Simulation summary

[r2SCAN+rVV10] unsupported (101) nanosheet comprising 6 cationic layers of orthorhombic Pca21-ZrO₂, polar axis c, bare (remark: not checked against measurements; includes the effect of the field from its faces' net charge; it may have no barrier to the lower form; only metastable): excess normal force per unit width per face along the 5.06 Å cell edge (positive in tension) = -2.86 N/m, excess stress per surface transverse to the 5.06 Å cell edge (positive values tensile) = 2.50 N/m, magnitude of the excess stress σxy per face (x along the 5.06 Å cell edge) = 0.02 N/m